Simulation summary

Crystal  Space group  System  lab value  Functional  Remark  Result
BaPd4Ge4  I4/m  (100) surface, 8.6 Å film  -  r²SCAN  -  calculated band gap E$_{g}$ 0.00 eV
Ni$_{3}$CoFe$_{2}$  Cmmm  neutral cobalt antisite on the nickel site (next to 2 Co, 6 Fe and 4 Ni), 36-atom cell, from the pure elements  -  HSE06  doubtful: it includes the strain energy of another functional's geometry  formation enthalpy 0.36 eV
VCdO$_{3}$  Pnma  neutral vacancy on the oxygen sublattice (4-fold site), 40-atom cell, from the pure elements  -  PBEsol  -  formation enthalpy 3.66 eV
CdSb$_{2}$O$_{6}$  P$\bar{3}$1m  arsenic atom occupying an antimony lattice site, 1 in 6  -  PBEsol  -  substitution energy E$_{sub}$ 0.70 eV
Pd$_{7}$Ir  Fm$\bar{3}$m  neutral iridium antisite on the palladium site (next to 12 Pd), 32-atom cell, Ir-rich  -  HSE06  doubtful: it includes the strain energy of another functional's geometry  formation enthalpy 0.69 eV
Mg6Te5Se  C2/m  -  -  HSE12  doubtful  effective mass of electrons 0.23 mₑ
In7Ag  P-6m2  -  -  r²SCAN  -  D$_{calc}$ 7.529 g/cm3; average nearest-neighbor distance 3.235 Å; average nearest-neighbor distance around Ag (CN = 12) 3.269 Å; average nearest-neighbor distance around In (CN = 12) 3.292 Å
AlBN2  R3m  (11-20) surface, 5.7 Å film  -  LAK  doubtful: it includes the strain energy of another functional's geometry  surface energy γ 0.73 J/m²
Ge$_{2}$ZrF$_{8}$  C2/m  chlorine atom occupying a fluorine lattice site (site 3 of 3), 1 in 32  -  rVV10  doubtful: the cells may differ in a second way, such as a distortion that only some of them made, so their differences needn't come from the stated change  calculated width of the largest electronic gap close to E$_{F}$ 4.204 eV; calculated energy gap between occupied and unoccupied states 4.204 eV
(110) ZnRhSr surface  Pnma  7.7 Å film  -  optB88-vdW  -  calculated band gap E$_{g}$ 0.00 eV
CrTiHfN3  P3m1  (11-20) surface, 6.1 Å film  -  HSE03  not the ground state  maximum local spin moment 2.631 Bohr magnetons
Pb$_{7}$S$_{5}$SeTe  Imm2  phosphorus atom occupying a sulfur lattice site (site 5 of 5), 20% P  -  r²SCAN  -  calculated width of the largest electronic gap close to E$_{F}$ 0.360 eV; calculated energy gap between occupied and unoccupied states 0.000 eV
Cu$_{3}$Ni$_{3}$S$_{8}$  R$\bar{3}$m  -  -  HSE06  -  density of states within about 0.4 eV of the Fermi energy 0.461 states/eV per atom
(110) Pd$_{4}$TaMg$_{3}$ surface  P4/mmm  10.3 Å film  -  HSE12s  -  work function 4.03 eV
(100) PdLaMgSi$_{2}$ surface  I$\bar{4}$m2  6.3 Å film  -  r²SCAN  -  density of states within about 0.2 eV of the Fermi energy 0.637 states/eV per atom
ordered Mg$_{0.75}$Zn$_{0.25}$Ga  P$\bar{1}$  neutral vacancy on the zinc sublattice, 32-atom cell  -  HSE06  -  density of states within about 0.4 eV of the Fermi energy 0.305 states/eV per atom
AgPt$_{2}$Se$_{3}$  P$\bar{3}$m1  -  -  PBEsol  -  compression modulus 69 GPa
Nb$_{5}$TaC$_{3}$  R3  neutral tantalum interstitial, 36-atom cell  -  r2SCAN+SOC  doubtful: the average over energy may be far from the value at the Fermi level itself, and can even change the other way  density of states within about 0.4 eV of the Fermi energy 0.392 states/eV per atom
Ga$_{2}$V$_{2}$Nb  -  (001) thin film, about 10 Å thick ({110} on the underlying tetragonal axes), with Ti for the outermost V  -  HSE12s  doubtful  net magnetization 0.52 μB/atom
Ga$_{7}$As$_{4}$Sb$_{3}$  Cm  neutral vacancy on the antimony sublattice (site 3 of 3), 28-atom cell, from the pure elements  -  WC  doubtful: it includes the strain energy of another functional's geometry  formation enthalpy 2.67 eV
Hf2Ta2NbC5  I4/mmm  neutral Ta vacancy, 50-atom cell, from the pure elements  -  MACE-MPA-0 (machine-learned potential)  -  formation enthalpy 4.91 eV
AgAlS$_{2}$ (silver thioaluminate)  P3m1  niobium atom occupying a silver lattice site, 1 in 9  undoped AgAlS2 (chalcopyrite, I-42d): band gap 3.13 eV  HSE06  -  calculated width of the largest electronic gap close to E$_{F}$ 0.733 eV; calculated energy gap between occupied and unoccupied states 0.000 eV; total magnetic moment per cell 4 Bohr magnetons; maximum local spin moment 2.059 Bohr magnetons
FeTi$_{2}$O$_{5}$ (ferrous dititanate)  Cmcm  -  -  r2SCAN+rVV10  -  net magnetization 0.50 μB/atom
(010) CuLaO$_{3}$ surface  Pbcm  12.6 Å film  -  HISS  doubtful: it includes the strain energy of another functional's geometry  surface energy γ 1.08 J/m²
ZnPd$_{3}$O$_{6}$  Cmmm  neutral vacancy on the palladium sublattice (6-fold site), 40-atom cell, from the pure elements  -  HSE06  doubtful: it includes the strain energy of another functional's geometry  formation enthalpy 6.71 eV
MnBaS$_{2}$O$_{8}$  R$\bar{3}$  neutral manganese interstitial, 36-atom cell  -  r²SCAN  doubtful: two programs disagree under PBEsol  total magnetic moment per cell 20 Bohr magnetons
(100) ordered PbS$_{0.75}$Se$_{0.25}$ surface  Pmmn  4.2 Å film  -  HSE06  -  conduction band minimum below the vacuum level 2.87 eV
(10$\bar{1}$0) Al$_{3}$CuY$_{2}$ surface  P6$_{3}$/mmc  14.3 Å film  -  HSE06  -  density of states within about 0.2 eV of the Fermi energy 0.529 states/eV per atom
ordered Mg$_{0.2}$Cd$_{0.8}$Se$_{0.4}$Te$_{0.6}$  Cm  neutral vacancy on the cadmium sublattice (next to 4 Te), 30-atom cell  -  HSE12s  doubtful: the moment doesn't fit the electron count, so bands are partly filled on this k-mesh  calculated width of the largest electronic gap close to E$_{F}$ 0.921 eV; calculated energy gap between occupied and unoccupied states 0.000 eV; total magnetic moment per cell 1 Bohr magnetons; maximum local spin moment 0.152 Bohr magnetons
(100) Al$_{5}$Co$_{2}$Ta surface  I4/mmm  3.9 Å film  -  r2SCAN+rVV10  -  surface energy γ 2.40 J/m²
(010) ordered Mg$_{0.4}$Cd$_{0.6}$S$_{0.2}$Te$_{0.8}$ surface  Cm  6.7 Å film  -  HSE06  -  ionization potential 6.00 eV
(100) TiCuGe surface  I4/mmm  10.8 Å film  -  r²SCAN  -  surface energy γ 2.20 J/m²